First-principles data

FeMgO2 (space group P21/c) by r²SCAN+U → largest atomic moment 3.46 μB, magnetisation 0.00 T, lead of parallel spins over the best other order -2 meV per magnetic atom
Au2Pt2Pd (space group C2/m) by r²SCAN → volume 16 Å³ per atom
Al2Cu2O5 (space group Pna21) by r²SCAN+U → bulk modulus 202 GPa
Hf3Ba5C2O10 (space group Pmma) by HSE06 → theoretical band gap 3.7 eV